DFT results

a-InGaZnO (In:Ga:Zn = 4:1:1), O atom (neighbours Zn at 1.93 Å (which has 4 O), In at 2.11 Å (6 O), In at 2.15 Å (5 O), In at 2.53 Å (4 O); 3.1 Å from the defect) at an O vacancy (charge 0; the missing O was bonded to 4 In; nearest metals In at 1.8 Å, In at 2.1 Å, In at 2.2 Å, In at 2.8 Å and In at 3.5 Å), broadened by 1 eV, energy scale aligned to the experimental peak of ZnO by r²SCAN with half a core hole (remark: such values missed their lab check; a learned potential made the glass; includes a lasting rearrangement of the glass) -> X-ray absorption onset E_onset at the O K edge (0.25 Mb criterion) 530.86 eV, centroid energy of the O K-edge absorption spectrum between 528 and 548 eV 538.07 eV, photon energy of the 1st of 4 absorption maxima at the oxygen K edge 533.3 eV, O K-edge absorption peak energy (2nd of 4 peaks) 535.4 eV, O K-edge absorption peak energy (3rd of 4 peaks) 538.5 eV, oxygen K-edge absorption peak energy (4th of 4 peaks) 544.5 eV